First-principles data

Formula, Case, Theory, Remark, O-H distance in the transition state (breaking bond) [Å], Magnitude of the transition state's imaginary frequency (rigid slab) [cm-1], Net Bader charge on the adsorbate in the transition state [e], Zero-point correction to the forward barrier [eV]
H2O* → OH* + H* on Mo(110) already carrying 8.0 × 10¹⁴ O adatoms/cm², cell cross-section 1.12 nm^2, rev-vdW-DF2, "the barrier may be too high, as the path starts above the reactants' lowest state", 1.22, 1233, -0.33, -0.20
surface reaction CH3CHOH_ads → CH3CHO_ads + H_ads on single-crystal Ru(0001), -, rev-vdW-DF2, -, 1.38, 1337, -0.42, -0.24